## Ru4NbMoTi2 [P4/mmm]
rev-vdW-DF2 results
near-Fermi-level density of states (DOS, window half-width ≈ 0.2 eV): 1.103 states/eV per atom

## BiIn2Ni4Ti4Sb [I-4]
r2SCAN results
V/N: 17.5 Å³/atom

## MAX-phase GaMo2C, under biaxial strain of +2% in the (0001) plane
PBEsol results
near-Fermi-level density of states (DOS, window half-width ≈ 0.2 eV): 0.571 states/eV per atom
strain energy E_s: 7.326 meV atom⁻¹
average in-plane stress (σ_xx + σ_yy)/2 (tensile > 0): 4.337 GPa

## GaRbH4 [F-43m]
MACE-MPA-0 (machine-learned potential) results
formation energy: -0.27 eV atom⁻¹

## Pd2CoCuAs2 [P-4m2]
TM results
near-Fermi-level density of states (DOS, window half-width ≈ 0.2 eV): 0.646 states/eV per atom
spin polarization near the Fermi level: 23.27 %
maximum atom-resolved spin moment: 0.659 μ_B

## RbCl2F [P4/mmm]
PBEsol results
remark: doubtful
hole effective mass (harmonic mean over directions): 2.277 m_e

## ordered Na0.5K1.5S [P-4m2]
HSE06 results
calculated band gap: 3.21 eV

## GaCuTi4C2 [P-6m2]
SevenNet-0 (machine-learned potential) results
remark: doubtful: the cell is unstable against strain in DFT
second-order elastic constant C44: 63.86 GPa
VRH Poisson's ratio: 0.288
polycrystalline P-wave velocity: 6.327 km s⁻¹
S-wave velocity of the polycrystalline material: 3.450 km s⁻¹
Debye temperature from elastic constants: 482.4 K

## ZnCu2Sc3 [P4/mmm], uniaxially strained by -0.5% along [110]
rMS-RPBEl results
V/N: 17.9 Å³/atom

## 1T-PdTe2, [0001] axis strained by -2.25%, remaining dimensions unchanged
LDA results
remark: without LO-TO splitting
maximum zone-center phonon frequency (no LO-TO splitting): 192 cm-1

## AgIr3Sr2 [R-3m]
r2SCAN results
c-axis resistivity scaling figure of merit (ρ_0λ): 39.14 10⁻¹⁶ Ω m²

## Ba2Cu2CoO2S2 [I4/mmm], at 12 GPa
r2SCAN results
V/N: 15.3 Å³/atom

## ordered SnSi0.75Ge0.25Se3 [P1]
rVV10 results
electron effective mass: 0.91 m_e

## InNa3I2Cl4 [P-1], under biaxial strain of +2% in the (001) plane
HSE06 results
calculated minimum direct band gap: 3.123 eV
strain energy E_s: 1.900 meV atom⁻¹
average in-plane stress (σ_xx + σ_yy)/2 (tensile > 0): 0.489 GPa

## GaCu2Ir [P4/mmm]
r2SCAN results
formation energy: -0.21 eV atom⁻¹

## Ga2InSc3N6 [Pmmm]
PBEsol results
bulk elastic modulus: 204 GPa